DFT results

Cs2MnF5 (P4/mmm), Zn substituting for Mn, 1 in 4; r2SCAN+rVV10 (remark: not the ground state; doubtful); theoretical widest gap near the Fermi level: 0.917 eV
Cd15Mg6Sb2Te19 (#8), small pair separation; GGA-PBEsol; interaction energy of the pair (negative for attraction): -0.454 eV
Y6In5Ga (Cmmm); PET-OMat-S (machine-learned potential); volume: 26.0 Å³ per atom
Sn2Pt2NbSc (#31); HSE; mean electron mass: 0.70 electron masses
Ga2Nb3Ti, (010)-oriented film, film thickness ~13 Å, plane indexed on the ordered lattice; r²SCAN; theoretical band gap: 0.00 eV
La2Zr2GeO9 (C2/m); SevenNet-0 (machine-learned potential); energy of formation: -3.08 eV per atom
SnPbSeTe (#25); MS2; theoretical band gap: 0.00 eV
kesterite Cu2ZnSnSe4 (I-4); HSE; theoretical gap between filled and empty levels: 0.876 eV